Q: What does r²SCAN give for MgZrIr in Pnma?
A: The magnitude of the Zr quadrupole coupling constant is 9.53 MHz and the position of the highest-frequency peak in the zirconium NQR spectrum is 2.82 MHz.

Task: estimate the r²SCAN result for Na₂CaZnAs₂ in Pmc2₁.
Answer: magnitude of the Zn quadrupole coupling constant 9.13 MHz and position of the highest-frequency peak in the zinc NQR spectrum 2.47 MHz

Q: What does r²SCAN give for NbPd₂Au₂ in C2/m?
A: The magnitude of the Pd quadrupole coupling constant is 68.0 MHz and the position of the highest-frequency peak in the palladium NQR spectrum is 20.1 MHz.

Task: estimate the r²SCAN result for ZrCr₂Al₄ in I4/mmm.
Answer: magnitude of the Cr quadrupole coupling constant 10.9 MHz, position of the highest-frequency peak in the chromium NQR spectrum 5.46 MHz, electric field gradient (EFG) Vzz at aluminum nuclei -0.80 ×10²¹ V/m², electric field gradient asymmetry η at the aluminum nucleus 0.81, magnitude of the Al quadrupole coupling constant 2.84 MHz and position of the highest-frequency peak in the aluminum NQR spectrum 0.775 MHz

Task: estimate the r²SCAN result for Hf₈Sb₂As in C2/m.
Answer: magnitude of the As quadrupole coupling constant 20.8 MHz and position of the highest-frequency peak in the arsenic NQR spectrum 10.5 MHz

Q: What does r²SCAN give for Ta2Ru5B2As in P4/mbm?
A: The magnitude of the B quadrupole coupling constant is 0.260 MHz, the position of the highest-frequency peak in the boron NQR spectrum is 0.133 MHz, the electric field gradient (EFG) Vzz at arsenic nuclei is 6.16 ×10²¹ V/m², the electric field gradient asymmetry η at the arsenic nucleus is 0.00, the magnitude of the As quadrupole coupling constant is 46.3 MHz and the position of the highest-frequency peak in the arsenic NQR spectrum is 23.1 MHz.

Task: estimate the r2SCAN+rVV10 result for SrB₂Br₈ in C2/c.
Answer: magnitude of the B quadrupole coupling constant 0.638 MHz and position of the highest-frequency peak in the boron NQR spectrum 0.339 MHz

Task: estimate the r2SCAN+U+rVV10 result for MnGaBrCl₄ in C2/m.
Answer: magnitude of the Ga quadrupole coupling constant 22.3 MHz, position of the highest-frequency peak in the gallium NQR spectrum 11.3 MHz, electric field gradient (EFG) Vzz at bromine nuclei -17.2 ×10²¹ V/m², electric field gradient asymmetry η at the bromine nucleus 0.31, magnitude of the Br quadrupole coupling constant 128 MHz and position of the highest-frequency peak in the bromine NQR spectrum 65.1 MHz

Task: estimate the r2SCAN+U result for Ba₂ThPuO₆ in C2/m.
Answer: magnitude of the Th quadrupole coupling constant 994 MHz and position of the highest-frequency peak in the thorium NQR spectrum 294 MHz

Q: What does r²SCAN give for NiCrTe3 in R-3?
A: The magnitude of the Cr quadrupole coupling constant is 2.48 MHz, the position of the highest-frequency peak in the chromium NQR spectrum is 1.24 MHz, the electric field gradient (EFG) Vzz at tellurium nuclei is -21.1 ×10²¹ V/m² and the electric field gradient asymmetry η at the tellurium nucleus is 0.18.

Task: estimate the r²SCAN result for HfZrCSb in P6₃mc.
Answer: magnitude of the Zr quadrupole coupling constant 10.6 MHz, position of the highest-frequency peak in the zirconium NQR spectrum 3.18 MHz, electric field gradient (EFG) Vzz at carbon nuclei 0.08 ×10²¹ V/m², electric field gradient asymmetry η at the carbon nucleus 0.00, electric field gradient (EFG) Vzz at antimony nuclei -18.7 ×10²¹ V/m² and electric field gradient asymmetry η at the antimony nucleus 0.00

Q: What does r2SCAN+rVV10 give for K₃NaTh₂Te₆ in C2/m?
A: The magnitude of the Th quadrupole coupling constant is 575 MHz and the position of the highest-frequency peak in the thorium NQR spectrum is 152 MHz.

Task: estimate the r²SCAN result for BaSr₂Ca₂F₁₀ in I4/mmm.
Answer: magnitude of the Sr quadrupole coupling constant 7.93 MHz, position of the highest-frequency peak in the strontium NQR spectrum 1.32 MHz, electric field gradient (EFG) Vzz at calcium nuclei 0.96 ×10²¹ V/m², electric field gradient asymmetry η at the calcium nucleus 0.00, magnitude of the Ca quadrupole coupling constant 0.946 MHz and position of the highest-frequency peak in the calcium NQR spectrum 0.203 MHz

Task: estimate the r²SCAN result for Sc₄NiPdCu₂ in R3̄m.
Answer: magnitude of the Pd quadrupole coupling constant 20.3 MHz, position of the highest-frequency peak in the palladium NQR spectrum 6.09 MHz and electric field gradient (EFG) Vzz at copper nuclei 0.03 ×10²¹ V/m²

Task: estimate the r²SCAN result for HfZrO₄ in P2₁/c.
Answer: magnitude of the Zr quadrupole coupling constant 31.3 MHz and position of the highest-frequency peak in the zirconium NQR spectrum 8.78 MHz

Q: What does r²SCAN give for FrNa₂NbO₄ in I4̄2m?
A: The magnitude of the O quadrupole coupling constant is 0.844 MHz and the position of the highest-frequency peak in the oxygen NQR spectrum is 0.239 MHz.